DFT results

Task: estimate the r2SCAN+rVV10 result for the reaction Si-O + HBr → Si-Br + H-O of one molecule with one Si-O bond in amorphous Hf$_2$Si$_2$O$_5$N$_2$ network (at one 1.61 Å bond picked for a low transition state, with the attacked Si bonded to 3 O and 1 N, and the leaving O to 2 Si at an angle of 176° to the bond) (remark: a learned potential made the glass; other bonds change too; the attacked bond doesn't fully break).
Answer: change in zero-point energy on reaction (from the free molecule and the empty glass) 0.13 eV

Task: estimate the r2SCAN+rVV10 result for the reaction PCl2* → PCl* + Cl* (decomposition of an adsorbed fragment; the group's Cl moves to a surface Si atom that is two bonds from its site, and its P atom bonds to a surface Si atom that is bonded to its site) at the two atoms of one dimer (Si-PCl2 and Si-Cl) on otherwise clean Si0.5Ge0.5(001)-2×1, strained to the lattice of Si (−2.0%) (2.36 nm² cell) (remark: a state with two lone dangling bonds may have a lower, spin-polarized form; its electronic state is in doubt; one random arrangement of the alloy; other bonds change too).
Answer: ZPE(final state) − ZPE(initial state) 0.01 eV

Task: estimate the r2SCAN+rVV10 result for the reaction Ti(NMe2)4 → Ti(NMe2)3* + NMe2* (dissociative adsorption) on clean RuO$_2$(110) (1.18 nm² cell) (remark: other bonds change too; r2SCAN+rVV10's magnetism here may be an artefact).
Answer: change in the product's energy relative to the separated reactants on including ZPE -0.02 eV

Task: estimate the r2SCAN+rVV10 result for the reaction La-O + HF → La-F + H-O of one molecule with one La-O bond in amorphous La$_2$Hf$_2$O$_7$ network (at one 2.58 Å bond picked as typical, with the attacked La bonded to 9 O, and the leaving O to 2 Hf and 2 La at angles of 92°, 98° and 140° to the bond) (remark: a learned potential made the glass; other bonds change too; the molecule falls apart with no barrier; the attacked bond doesn't fully break).
Answer: change in zero-point energy on reaction (from the free molecule and the empty glass) 0.10 eV

Q: What does r2SCAN+rVV10 give for the ligand transfer Cl* + Hdmae → dmae* + HCl (dmae = 2-dimethylaminoethoxide), which hands dmae to a top Ni atom (originally bonded to 5 Cl) on (10$\bar{1}$4)-oriented NiCl$_2$ surface (1.44 nm² cell) (remark: the product has a lower form)?
A: The ZPE correction to the reaction energy (separated reactants → separated products) is -0.15 eV.

Q: What does r2SCAN+rVV10 give for the etch step F2(g) → F (on the site's neighbour Si) + F (on the site's own Si), with the surface's Si-Si (the named bond) parted (the first reaction of F2 near the Si-Si chain bond of (*Si)(*SiH)2SiH) on H-covered Si(110) with one adatom bound to each topmost Si (1.25 nm² cell)?
A: The zero-point term in the energy of reaction, referenced to the separated reactants is 0.10 eV.

Q: What does r2SCAN+rVV10 give for the ligand transfer O* + BF3 → O-BF2* + F*, which hands F to a top Zr atom (originally bonded to 6 O) on clean ($\bar{1}$11) facet of m-ZrO$_2$ (1.33 nm² cell) (remark: the ligand ends on another atom)?
A: The zero-point correction to ΔE$_r$, infinitely separated reactants to product is 0.03 eV.

Q: What does r2SCAN+rVV10 give for the etch step (*Ge)GeF3 + HF(g) + NH3(g) → *GeH + GeF4(g) + NH3(g) (HF breaking the last Ge-Ge back bond, with NH3 as the proton's relay; once the site has reacted with 2 HF) on H-covered Ge(111) with one adatom bound to each topmost Ge (1.25 nm² cell) (remark: may include the relief of strain in an etched pit)?
A: The ZPE correction to the reaction energy (separated reactants → separated products) is 0.00 eV.

Task: estimate the r2SCAN+rVV10 result for the reaction Ta-O + HBr → Ta-Br + H-O of one molecule with one Ta-O bond in amorphous Ta2O5 (at one 1.81 Å bond picked as typical, with the attacked Ta bonded to 5 O, and the leaving O to 2 Ta at an angle of 141° to the bond) (remark: a learned potential made the glass; other bonds change too; the molecule splits at another bond first; the attacked bond doesn't fully break; the search may have missed a lower form).
Answer: change in zero-point energy on reaction (from the free molecule and the empty glass) 0.17 eV

Q: What does r2SCAN+rVV10 give for the reaction Y-O + HCl → Y-Cl + H-O of one molecule with one Y-O bond in amorphous Y$_2$O$_3$ network (at one 2.32 Å bond picked for a low transition state, with the attacked Y bonded to 6 O, and the leaving O to 3 Y at angles of 96° and 131° to the bond) (remark: a learned potential made the glass; other bonds change too; the molecule falls apart with no barrier)?
A: The change in zero-point energy on reaction (from the free molecule and the empty glass) is 0.16 eV.

Q: What does r2SCAN+rVV10 give for the reaction OH* + N2H4 → NHNH2* + H2O (surface group's replacement) on hydroxylated α-Al2O3(0001), with 15.3 bridging OH per nm² (1.37 nm² cell) (remark: the product isn't quite the equation's)?
A: The ZPE correction to the reaction energy from separated reactants to separated products is -0.15 eV.

Task: estimate the r2SCAN+rVV10 result for the etch step ClF3(g) → Cl (on 3 Ti) + 3 F (each on 3 Ti) (ClF3 breaking its Cl-F bond) on bare TiN(111), ending in Ti (0.93 nm² cell) (remark: its electronic state is in doubt; r2SCAN+rVV10's magnetism here may be an artefact).
Answer: zero-point correction to ΔE$_r$, infinitely separated reactants to product 0.02 eV